Simulation summary

| formula | space group | case | functional | remark | result |
|---|---|---|---|---|---|
| a shorted capacitor of polar (Pca21) Hf0.5Zr0.5O2 (001) between W(110) electrodes | - | 8 cation planes thick, ordered alloy, bcc W strained to fit the film, abrupt single-domain model, polarization counted from cubic fluorite, with V in place of all the outermost cations and 1/2 O added for each outermost cation at its top interface, polarized toward the top interface | r2SCAN+rVV10 | not checked against measurements | out-of-plane polarization at the film center normalized to the bulk value 113 % |
| α-quartz SiO2 | P3221 | S on O's site next to Zr on Si's site, charge +3, spin 1/2, about C1 symmetry | r2SCAN on HSE06 geometries | - | integrated spin density summed over all O sites 0.29 electrons; integrated spin density summed over all S sites 0.70 electrons; integrated spin density summed over all Si sites 0.00 electrons; integrated spin density summed over all Zr sites 0.00 electrons |
| gaseous GeCl(NMe2) | - | name: chloro(dimethylamido)germanium | binary-encounter-Bethe (BEB) theory on G0W0 levels//ωB97X-D3(BJ) | this method missed its lab check | peak electron-impact total ionization cross section (TICS) 15.6 Å² |
| aqueous [Zr(C2O4)2(OH)(H2O)3]⁻ | - | dodecahedral, singlet, ligand bound by 4 carboxyl O; ligand, in any protonation state: oxalate | B3LYP-D4/C-PCM with no outer waters | - | min. Zr–O bond length (ligand carboxyl O) 2.174 Å; Zr–O(ligand carboxyl) bond length (max.) 2.227 Å; Zr–OH bond length 2.013 Å; shortest Zr–O(aqua) bond length 2.314 Å; maximum Zr–O distance to coordinated water 2.388 Å |
| ferroelectric Pca2_1 Hf0.5Zr0.5O2(001) film sandwiched between O-terminated RuO2(100) electrodes under short-circuit conditions | - | 8 cation planes thick, ordered alloy, rutile RuO2 strained to fit the film, abrupt single-domain model, polarization counted from cubic fluorite, with 1/2 N added for each outermost cation at its top interface, polarized away from the top interface, at the interface that the polarization points toward | r2SCAN+rVV10 | not checked against measurements; the film reconstructed here | out-of-plane separation Δz between the film's outermost cations and the electrode's terminating plane 1.49 Å; vertical buckling in the electrode's terminating layer at the interface 0.53 Å; Bader charge per unit area of the electrode half nearer the interface -2.29 e/nm²; mean Bader charge on the outermost oxygen atoms of the film -1.15 e; greatest out-of-plane protrusion of the film's O atoms past its interfacial cation layer 1.27 Å |
| N vacancy near the interface of pseudomorphic Al0.5Ga0.5N on GaN(0001) | - | interface 1: Ga-polar GaN(0001) in contact with Al0.5Ga0.5N, site 3.5 Å into Al0.5Ga0.5N with 2 Al and 2 Ga neighbours | DFT-r2SCAN | one site in one model; one charge is only metastable; the same calculation in HSE06 missed its lab check | trap energy ET − EV for the +1/0 transition, with respect to the GaN valence band 2.66 eV; trap energy ET − EV for the 0/-1 transition, with respect to the GaN valence band 3.04 eV |
| outward hopping of O atoms at the RuAl(110) surface with Al/Ru termination | - | O_sub → O_ads between lowest-energy sites, starting depth ≤ 2.15 Å, weakest-bound of 4 adatoms per cell (5.3 nm⁻²), the rest coadsorbed | rev-vdW-DF2 | not checked against measurements | overall energy barrier without zero-point correction 0.04 eV; ZPE correction to Ea -0.01 eV; pre-exponential factor at 300 °C 4.9e+12 s⁻¹ |
| tetragonal TiBaO3 | - | substitutional Se impurity at the O site, at the 1b Wyckoff position with 2 Ti nearest neighbours, average distance 2.05 Å | DFT-HSE06 | the perfect host is probably unstable at 0 K; a further charge may be stable | highest stable charge state 4 e; lowest stable charge state q 0.00 e |
| O interstitial near the HfSiO4–Si(001) interface | - | lower Si(001)/HfSiO4 interface 2, 0.5 Å into the Si, charge +2 bonded to 3 Si, charge -2 bonded to 2 Si | DFT-HSE06 | one site in one model; its rebonding leaves an atom further out short of a bond; this method missed its lab check | U_eff (q = -1) -2.80 eV |
| otherwise clean AlN(10-10) | - | reaction Zn(C2H5)2(g) + NH2* → NH(ZnC2H5)* + C2H6(g) (exchange with a surface group; the two bonds swap partners) at a surface Al atom, a neighbouring N bears H, 1.23 nm² cell | r2SCAN+rVV10 | not checked against measurements; a barrierless path may exist; a higher saddle may lie on the way; a lower path may exist; the saddle covers only a later part of the step | forward energy barrier from the beginning of the minimum-energy path 0.99 eV; TS energy relative to isolated reactants -1.99 eV; overall activation energy (maximum energy increase from any state to any later state, including desorption) 1.14 eV |
| hydroxylated anatase TiO2(001), with 4.7 terminal OH per nm² | - | reaction OH* + H2S → SH* + H2O (surface group's replacement), 1.28 nm² cell | RPBE//r2SCAN+rVV10 | not checked against measurements | E_ads before reaction (negative = bound) -0.14 eV; net reaction energy including product desorption, from separated reactants to separated products 0.67 eV; reaction energy at the most stable site found, from separated reactants to separated products 0.51 eV; reaction energy from separated reactants to adsorbed products, before desorption 0.93 eV; desorption energy of the volatile product -0.26 eV |
| bixbyite In2O3 | Ia-3, cubic | In vacancy defect complexed with a substitutional Mg impurity at the In site, In sites with 6 O ligands, mean bond length 2.18 Å, and 6 O ligands, mean bond length 2.19 Å, net spin moment 0 μB when the charge is -2 and 1 μB when it is -3, metastable geometry at charge -2 | DFT-HSE06 | one charge is never the lowest (negative U); a lower electronic state was found; the pair isn't bound at some charges; one vibration describes it poorly; the host also self-traps holes; such barriers missed their lab check, and real ones can be far lower | classical thermal barrier for hole capture from the 1D configuration-coordinate model, starting charge state -3 0.06 eV |
| scission of surface-bound CCHCCCHCHCC into surface-bound CCCHCHCC and CHC on Rh(100) | - | - | harmonic transition-state theory on rev-vdW-DF2 | this method missed its lab check on barriers; the barrier may be too low, as DFT didn't follow the whole path | 200 °C forward rate constant, log10(k/s⁻¹) 2.8; 300 °C forward rate constant, log10(k/s⁻¹) 4.7; 400 °C forward rate constant, log10(k/s⁻¹) 6.0; log10 of the site-normalized backward rate constant in s⁻¹ at unit coverages, 300 °C 0.4 |
| monoclinic ZrO2 | - | O vacancy defect complexed with a substitutional Ti impurity at the Zr site, charge -1, spin 1/2, on the O site with 3 Zr at a mean 2.09 Å, about C1 symmetry, nucleus: O with 3 Zr at 2.12 to 2.26 Å and 1 Ti at 2.18 Å, 2.18 Å from the atom with the most spin | DFT-HSE06 | - | ¹⁷O principal hyperfine coupling constant (smallest in magnitude) -0.57 MHz; principal component of A(¹⁷O) with the second-largest magnitude 2.03 MHz; ¹⁷O A-tensor eigenvalue of largest magnitude 6.91 MHz; core-polarization contribution to the ¹⁷O isotropic hyperfine coupling constant -0.44 MHz |
| rock-salt MgO | - | substitutional F impurity at the O site complexed with a substitutional B impurity at the Mg site, charge +2, atom: F with 5 Mg at 2.08 to 2.20 Å, part of the defect | HSE06 ΔSCF on r2SCAN geometries | such values missed their lab check, which had only other elements | F 1s core-level binding energy shift relative to substitutional F on the O site in charge state +1 -0.14 eV |
| TiSi2 | Cmcm, orthorhombic | vanadium diffusion by exchange with a vacancy, substituting for Ti, with an Ti vacancy partner, cell setting a < c < b | DFT-r2SCAN | this method missed its lab check; an upper bound | Ea for diffusion at constant cv 4.85 eV |